Formula; Symmetry; System; Functional; Remark; Result
Ba4HfZr3O12; Im-3m, No. 229; -; DFT (PBE); doubtful; harmonic mean of the directional hole effective masses 1.171 m_0
Al4PAs2Sb; Pm, No. 6; +2.4% strain along [001], no Poisson relaxation; DFT (PBEsol); doubtful; harmonic mean of the directional hole effective masses 0.370 m_0
PbCdSeTe; P3m1, No. 156; -; DFT (PBEsol); -; harmonic mean of the directional hole effective masses 0.375 m_0
PbCaSn2O6; P4/mmm, No. 123; -; WC; doubtful; harmonic mean of the directional hole effective masses 1.709 m_0
GeSi2N4; Pm, No. 6; biaxial ε_∥ = +1%, (001) plane; DFT (PBE); -; "harmonic mean of the directional hole effective masses 1.173 m_0; average in-plane stress (σ_xx + σ_yy)/2 (tensile > 0) 4.029 GPa"
Mg3ZnSi4As8; P1, No. 1; -; DFT (PBEsol); -; harmonic mean of the directional hole effective masses 0.239 m_0
MoWO6; P4mm, No. 99; biaxial ε_∥ = -1.2%, (110) plane; DFT (PBEsol); doubtful: the cells may differ in a second way, such as a distortion that only some of them made, so their differences needn't come from the stated change; "harmonic mean of the directional hole effective masses 2.113 m_0; energy relative to the unstrained structure 5.879 meV per atom"
CdBiO2Cl; P21/m, No. 11; +0.5% [001] uniaxial strain; PBE+D3; doubtful; harmonic mean of the directional hole effective masses 1.488 m_0
In3TeSeS; Cm, No. 8; 1.5 GPa; TPSS; -; harmonic mean of the directional hole effective masses 0.243 m_0
ferroelectric lithium metaniobate; R3c, No. 161; +2.4% [0001] uniaxial strain; WC; -; "harmonic mean of the directional hole effective masses 1.803 m_0; energy relative to the unstrained structure 3.659 meV per atom; uniaxial stress (+ tensile, − compressive) 4.615 GPa"
KBiTi2O6; C2/m, No. 12; -; DFT (PBE); -; harmonic mean of the directional hole effective masses 0.702 m_0
SrHfSi3O9; P-6c2, No. 188; -; DFT (r2SCAN); -; harmonic mean of the directional hole effective masses 2.831 m_0
Mg3SSe2; I-4m2, No. 119; -; revPBE+D3(BJ); doubtful; harmonic mean of the directional hole effective masses 0.649 m_0
MgZnHgTe3; C222, No. 21; -; DFT (PBEsol); -; "harmonic mean of the directional hole effective masses 0.172 m_0; total energy with respect to the Imm2-ordered phase -0.298 meV per atom"
TiSi5N8; I-4, No. 82; 9 GPa; GFN1-xTB (tight binding); doubtful; harmonic mean of the directional hole effective masses 2.677 m_0
MoTe2 (molybdenum(IV) telluride); -; 2D form; DFT (PBEsol); -; harmonic mean of the directional hole effective masses 0.693 m_0
AlB3N4; Imm2, No. 44; 4.5 GPa; PBE+D3(BJ); doubtful; harmonic mean of the directional hole effective masses 1.168 m_0
bismuthinite (bismuth sulphide); -; -; DFT (PBE); -; harmonic mean of the directional hole effective masses 0.877 m_0
ZrSiO4; F-43m; -; DFT (r2SCAN); doubtful; harmonic mean of the directional hole effective masses 2.086 m_0
BaSnS2; P21/c, No. 14; biaxial ε_∥ = +1%, (010) plane; DFT (LDA); -; "harmonic mean of the directional hole effective masses 0.423 m_0; energy relative to the unstrained structure 1.431 meV per atom; average in-plane stress (σ_xx + σ_yy)/2 (tensile > 0) 0.935 GPa"
Ge2SSe3; C2, No. 5; -; DFT (PBEsol); doubtful; harmonic mean of the directional hole effective masses 1.256 m_0
W3MoS8; Pmm2, No. 25; -; PBE+D3(BJ); -; harmonic mean of the directional hole effective masses 0.660 m_0
HfZr3O8; R-3m; -; DFT (r2SCAN); -; harmonic mean of the directional hole effective masses 0.712 m_0
InB5N3Sb3; C2, No. 5; -; PBE+D3(BJ); -; harmonic mean of the directional hole effective masses 0.204 m_0
LaYAl2O6; I-42m, No. 121; biaxial ε_∥ = -3%, (001) plane; DFT (PBE); doubtful; harmonic mean of the directional hole effective masses 0.956 m_0
CdSnSi2O6; C2/c; +2.4% biaxial strain in the (001) plane, other dimensions held; TPSS; -; harmonic mean of the directional hole effective masses 1.448 m_0
CaBaZr2O6; P4/mmm, No. 123; -; DFT (PBE); doubtful; harmonic mean of the directional hole effective masses 1.280 m_0
α-quartz GeO2; P3221; -; DFT (PBEsol); doubtful; harmonic mean of the directional hole effective masses 5.216 m_0
M'-YTaO4; P2/c; +1.5% biaxial strain in the (100) plane; DFT (PBEsol); -; "harmonic mean of the directional hole effective masses 1.868 m_0; energy relative to the unstrained structure 4.213 meV per atom; average in-plane stress (σ_xx + σ_yy)/2 (tensile > 0) 3.863 GPa"
Ca2WMoO8; C2; -3.6% uniaxial strain along [010]; DFT (PBE); -; "harmonic mean of the directional hole effective masses 3.362 m_0; energy relative to the unstrained structure 2.257 meV per atom; uniaxial stress (+ tensile, − compressive) -1.174 GPa"
Ga3AlSb2As2; Pmm2, No. 25; -; DFT (PBEsol); doubtful: the gap is so narrow that the bands may be inverted; harmonic mean of the directional hole effective masses 0.051 m_0
GaScN2; P3m1, No. 156; in the unit cell of GaAlN2; DFT (PBEsol); doubtful; harmonic mean of the directional hole effective masses 3.939 m_0